Calculated properties

PBEsol + Landauer transport gives interstitial O impurity at a Σ17 asymmetric high-angle grain boundary in bcc Mo (61.9°, (1 -5 5)/(-7 -1 1)) (site ranked 26 of 60 from the most stable by a learned potential, 0.71 solute atoms per nm²) (remark: the same calculation in r2SCAN missed its lab check on pure metals' clean boundaries) a RA_doped − RA_clean of 0.071 fΩ m², an area-normalized resistance of 0.970 fΩ m², an electron reflection coefficient R (mean), (1 -5 5) side incidence of 53.5 %, an electron reflection coefficient R (mean), (-7 -1 1) side incidence of 55.8 % and a specific Landauer conductance (per unit area) of 0.5636 ×10¹⁵ S/m².
LDA + Landauer transport predicts that Mn at the Σ5 (210)[001] symmetric tilt grain boundary in fcc Cu (substituting for Cu, 1.17 solute atoms per nm²) (remark: the same calculation in r2SCAN missed its lab check on pure metals' clean boundaries; what a magnetic solute adds depends strongly on the functional; may not be converged) has a RA_doped − RA_clean of 0.057 fΩ m², an area-normalized resistance of 0.194 fΩ m², an electron reflection coefficient R (mean) of 18.4 % and a specific Landauer conductance (per unit area) of 0.9469 ×10¹⁵ S/m².
LAK + Landauer transport gives C_i at the asymmetric 86° GB (8 -9 1 5)/(4 -3 -1 -15), hcp Ru (site ranked 8 of 84 from the most stable by a learned potential, 0.97 solute atoms per nm²) (remark: the same calculation in r2SCAN missed its lab check on pure metals' clean boundaries) a RA_doped − RA_clean of 0.012 fΩ m², an area-normalized resistance of 0.834 fΩ m², an electron reflection coefficient R (mean), (8 -9 1 5) side incidence of 54.9 %, an electron reflection coefficient R (mean), (4 -3 -1 -15) side incidence of 60.8 % and a specific Landauer conductance (per unit area) of 0.6933 ×10¹⁵ S/m².
PBEsol + SOC + Landauer transport predicts that B at the Σ5 (210)[001] symmetric tilt grain boundary in fcc Ir (interstitial, 1.21 solute atoms per nm²) (remark: the same calculation in r2SCAN missed its lab check on pure metals' clean boundaries; may not be converged) has a RA_doped − RA_clean of 0.004 fΩ m², an area-normalized resistance of 0.500 fΩ m², an electron reflection coefficient R (mean) of 49.4 % and a specific Landauer conductance (per unit area) of 0.9891 ×10¹⁵ S/m².
LAK + Landauer transport predicts that W at the Σ5 (310)[001] symmetric tilt grain boundary in fcc Rh (substituting for Rh, 1.09 solute atoms per nm²) (remark: the same calculation in r2SCAN missed its lab check on pure metals' clean boundaries; may not be converged) has a RA_doped − RA_clean of 0.034 fΩ m², an area-normalized resistance of 0.536 fΩ m², an electron reflection coefficient R (mean) of 56.1 % and a specific Landauer conductance (per unit area) of 1.046 ×10¹⁵ S/m².